{"formula": "Ca2SrO3", "sg": "P-3m1", "case": "In-for-Ca substitution, 1 in 8", "xc": "HSE06 hybrid DFT", "calculated widest gap near the Fermi level [eV]": 2.749, "calculated gap between filled and empty levels [eV]": 0.610, "net spin moment of the cell [μB]": 1, "largest spin moment on one atom [μB]": 0.378}
{"formula": "La2YIn3Te6", "sg": "C2/m", "case": "neutral Te interstitial, 36-atom cell", "xc": "r2SCAN meta-GGA", "calculated widest gap near the Fermi level [eV]": 0.508, "calculated gap between filled and empty levels [eV]": 0.508}
{"formula": "PdRb2SSe", "sg": "Imm2", "case": "neutral Pd vacancy, 35-atom cell", "xc": "HSE06 hybrid DFT", "remark": "doubtful: the run may have ended in a false, metastable or unconverged electronic or spin state", "calculated widest gap near the Fermi level [eV]": 1.252, "calculated gap between filled and empty levels [eV]": 1.252, "net spin moment of the cell [μB]": 2}
{"formula": "Al5GaP6", "sg": "P-4m2", "xc": "DD-r2SCANH", "calculated widest gap near the Fermi level [eV]": 2.526, "calculated gap between filled and empty levels [eV]": 2.526}
{"formula": "ZnSiO3", "sg": "R32", "case": "neutral H interstitial defect, 40-atom cell", "xc": "DFT (PBEsol)", "calculated widest gap near the Fermi level [eV]": 3.041, "calculated gap between filled and empty levels [eV]": 0.000}
{"formula": "Cd5ZnS3Te3", "sg": "Cm", "case": "Hg substituting for Cd (site 2 of 5), 1 in 15", "xc": "PBE0", "calculated widest gap near the Fermi level [eV]": 2.005, "calculated gap between filled and empty levels [eV]": 2.005}
{"formula": "terlinguaite (Hg2OCl)", "case": "neutral O vacancy, 32-atom cell", "xc": "HSE06 hybrid DFT", "calculated widest gap near the Fermi level [eV]": 2.111, "calculated gap between filled and empty levels [eV]": 2.111}
{"formula": "ZnCd2SSe2", "sg": "Cmc2_1", "xc": "HSE06 hybrid DFT", "calculated widest gap near the Fermi level [eV]": 1.984, "calculated gap between filled and empty levels [eV]": 1.984}
{"formula": "HfMgO3", "sg": "R-3", "xc": "r2SCAN+D3(BJ)", "calculated widest gap near the Fermi level [eV]": 5.606, "calculated gap between filled and empty levels [eV]": 5.606}
{"formula": "Al3Ga5P3As5", "sg": "P3m1", "case": "neutral interstitial Ga, 48-atom cell", "xc": "DFT-LDA", "calculated widest gap near the Fermi level [eV]": 0.788, "calculated gap between filled and empty levels [eV]": 0.000}
{"formula": "AlInN2", "sg": "P3m1", "xc": "GW (G₀W₀@r2SCAN)", "calculated widest gap near the Fermi level [eV]": 2.009, "calculated gap between filled and empty levels [eV]": 2.009, "lab value": "Al0.5In0.5N (alloy, wurtzite, P63mc): optical gap = 2.56 eV (film, sputtered on sapphire, degenerate n-type 10^20-10^21 cm-3, Burstein-Moss shifted)"}
{"formula": "W2Se3Te", "sg": "P1", "xc": "DD-r2SCANH", "calculated widest gap near the Fermi level [eV]": 1.387, "calculated gap between filled and empty levels [eV]": 1.387}
{"formula": "ZnLiBO3", "sg": "P-1", "case": "neutral Li-on-Zn antisite defect (3-fold site), 48-atom cell", "xc": "HSE06 hybrid DFT", "remark": "doubtful: the run may have ended in a false, metastable or unconverged electronic or spin state", "calculated widest gap near the Fermi level [eV]": 5.553, "calculated gap between filled and empty levels [eV]": 0.000}
{"formula": "Na3Ca3AlSb4", "sg": "P63mc", "case": "Sc substituting for Ca, 1 in 12", "xc": "DD-r2SCANH", "remark": "doubtful", "calculated widest gap near the Fermi level [eV]": 0.503, "calculated gap between filled and empty levels [eV]": 0.503, "net spin moment of the cell [μB]": 1, "largest spin moment on one atom [μB]": 0.383}
{"formula": "LiRbCl2", "sg": "Cmcm", "xc": "evGW@r2SCAN", "calculated widest gap near the Fermi level [eV]": 8.695, "calculated gap between filled and empty levels [eV]": 8.695}
{"formula": "Ga7InP7As", "sg": "Cm", "xc": "DD-RSH-CAM", "calculated widest gap near the Fermi level [eV]": 2.169, "calculated gap between filled and empty levels [eV]": 2.169}